Computed values

alpha-Al2O3, vacancy-Ga pair (VO–GaAl), charge 0, atom: Al with 5 O at 1.85 to 1.96 Å, 1.9 Å from the defect | PBEsol ΔSCF on r2SCAN geometries (remark: such values missed their lab check, which had only other elements) | Al 2p core-level shift (CLS) referenced to the ideal bulk crystal: -0.10 eV
beta-Si3N4 in P6_3/m, O incorporated on the N sublattice (ON), on N bonded to 3 Si at 1.74 Å on average, magnetization 1 μB per cell at charge -2 and 0 μB per cell at charge -3, not the lowest-energy form at charge -2 | r2SCAN (remark: it has rearranged away from the named sites; one charge is never the lowest (negative U); such barriers missed their lab check, and real ones can be far lower) | classical barrier for electron capture at charge state -2 (configuration-coordinate diagram): 0.27 eV | E_b (Marcus), electron capture, q = -2: 0.27 eV | Marcus barrier height for hole trapping at the defect with charge -3: 1.24 eV
Al(acetylacetonato)(CH3)2 on a (111)-oriented Rh substrate, acac: acetylacetonate | optB88-vdW//rev-vdW-DF2 (remark: the same calculation in rev-vdW-DF2 missed its lab check; a bond is so stretched that an adsorbate may be little more than its pieces; some starts fell apart, so it may be short-lived) | adsorbate binding energy (negative = attractive): -2.07 eV | formation energy relative to Al(s), CH4(g), H2O(g) and H2(g): 2.24 eV
SiC in P6_3mc, Ge substituting for Si at the (0001) single Shockley-type stacking fault, (3,1) in Zhdanov notation,, 4H, Zhdanov sequence towards the Si face, q = 0 | r2SCAN (VASP) | Bader charge of Ge at the site nearest the fault plane: 1.5 e | minimum Ge–C separation for the site nearest the fault plane: 1.953 Å | off-center displacement of Ge at the site closest to the fault plane: 0.00 Å | net atomic charge of Ge from Bader analysis, far from the fault: 1.5 e | shortest Ge–C bond length far from the fault: 1.955 Å | distance of the Ge atom from its ideal site in the bulk-like region far from the fault: 0.00 Å
the reaction CH3CHCH* → CH3CHC* + H* on Al/Co-terminated CoAl(110) | optB88-vdW//rev-vdW-DF2 (remark: not checked against measurements) | reaction energy at infinite separation of the adsorbed species: -0.43 eV
gas-phase reaction RuCp(dmpd) + H2 → RuCpH + Hdmpd, dmpd: 2,4-dimethylpentadienyl | ωB97M(2)//PBE0-D3(BJ) (remark: not checked against measurements; the saddle lies below the separated products; oxidative addition wasn't searched) | ΔH‡ (298 K), one step, relative to separated reactants: 198.7 kJ mol⁻¹
an O vacancy near the interface of HfO2/SiO2 on Si0.75Ge0.25(001) strained to Si, 1.2 Å into the amorphous SiO2 from interface 1, the upper (001) face of Si0.75Ge0.25 against SiO2, total charge +1, reaction: among the atoms of Si-H-Si, a step that breaks Si-H and forms O-H | r2SCAN + transition-state theory with a kT/h prefactor (remark: one path at one site in one model; a more direct path may be much lower; the products have a lower arrangement; not checked against measurements) | base-10 logarithm of the reverse rate constant (s⁻¹) including zero-point energy at 125 °C: 1.5 | base-10 logarithm of the reverse rate constant (s⁻¹) including zero-point energy at 400 °C: 6.4
interstitial O2 in a-InGaZnO with In:Ga:Zn = 5:1:6, site by a void, relaxed structure for q = 0: triplet O2, zero metal coordination on each O | HSE06 (remark: a learned potential made the glass; not checked against measurements, and a related check on crystals missed; one site in one model; includes a lasting rearrangement of the glass) | (0/2-) charge transition level below the CBM: 0.59 eV | (-/2-) charge transition level below the CBM: 0.39 eV
the gas-phase reaction Al(SiH3)Cl2 → AlCl2 + SiH3 | a collision-limit estimate on CCSD(T)//PBE0-D3(BJ) (remark: not checked against measurements) | log₁₀ of the upper-bound high-pressure-limit rate coefficient in s⁻¹ at 200 °C: -14.2 | log₁₀ of the upper-bound high-pressure-limit rate coefficient in s⁻¹ at 300 °C: -8.6 | log₁₀ of the upper-bound high-pressure-limit rate coefficient in s⁻¹ at 400 °C: -4.6
amorphous hydrogenated silicon carbide (a-SiC:H) containing 42 at.% hydrogen (Si40C44H60 model), reaction Si-CH3 + HF → Si-F + CH4 of one molecule with one Si-CH3 bond, at one 1.88 Å bond picked for a low transition state, with the attacked Si bonded to 2 C and 2 Si, and the leaving C to 3 H and 1 Si at angles of 108°, 109° and 114° to the bond, in the product | r2SCAN+rVV10 (remark: the glass is a bond-switching model) | Si–F distance (attacked atom to the molecule's F): 1.64 Å
a-InGaO (In:Ga = 1:2), H atom (neighbours In at 1.97 Å (which has 5 O), In at 2.00 Å (4 O); nearest O at 2.50 and 2.54 Å) at an O vacancy holding two H (charge 0; as two H on metals; the missing O was bonded to 1 In and 2 Ga; nearest metals Ga at 1.9 Å, In at 2.4 Å, In at 3.1 Å, Ga at 3.3 Å and Ga at 3.4 Å) | r2SCAN (remark: such values missed their lab check, which had only other elements; a learned potential made the glass; includes a lasting rearrangement of the glass; the sign means little, as η is near 1) | ²H quadrupolar coupling constant (C_Q): -0.028 MHz | η_Q: 0.92
Al2Lu in Fd-3m, Al vacancy | r2SCAN + transition-state theory with r2SCAN vibrations (remark: this method missed its lab check on diffusion in compounds) | base-10 logarithm of the defect diffusivity in cm²/s at 300 °C: -9.5
InGaZnO4 in P2/m, vacancy-Sn pair (VZn–SnGa), Ga and Zn ordered in rows, charge 0, spin 1/2, about C1 symmetry, nucleus: In with 6 O at 2.13 to 2.21 Å, 2.2 Å from the atom with the most spin | HSE06 (remark: this charge is never the stable one) | C_Q(¹¹⁵In): 145 MHz | quadrupolar asymmetry parameter η_Q: 0.31 | ∫(ρ↑ − ρ↓) dV over the atom's Voronoi cell: -0.006 electrons | PAW-sphere s spin population of the atom: -0.005 electrons | p-orbital spin population in the atom's PAW sphere: -0.006 electrons | d-orbital spin population in the atom's PAW sphere: 0.002 electrons
zinc-blende AlAs in F-43m, Sb on As's site, with the pure elements as reservoirs | r2SCAN with HSE06 band edges (remark: not checked against measurements) | formation energy with the Fermi level at midgap: 0.98 eV | most stable charge state with the Fermi level at midgap: 0.00 e
amorphous Ta2O5 with 4.7 OH/nm², bis(ethylcyclopentadienyl)ruthenium adsorbed on a full inhibitor layer of butylphosphonic acid (bound by BuPO3H2 + OH* → PC4H10O3* + H2O; 4.7 per nm²), supercell area 1.27 nm², p_gas = 10 Pa | transition-state theory on r2SCAN+rVV10 (remark: not checked against measurements; one patch of a glass that a learned potential made; the slab has a lower form; with estimated vibrations) | log10 θ_eq of the intact molecule at 250 °C, neglecting reactions: -8.2
4-layer stack of H-MoTe2 in AbA CaC AbA BcB stacking, sites labeled bottom to top, uppercase for anions and lowercase for cations | HSE06 on r2SCAN+rVV10 geometries (remark: not checked against measurements) | valence band maximum at the K point with respect to the top-surface vacuum level: -5.209 eV | layer 1 contribution to the VBM (layers counted from the bottom): 0.00 % | layer 2 contribution to the VBM (layers counted from the bottom): 0.00 % | layer 3 contribution to the VBM (layers counted from the bottom): 1 % | layer 4 contribution to the VBM (layers counted from the bottom): 99 % | E_CBM(0.60 Γ→K) − E_vac (top side): -3.854 eV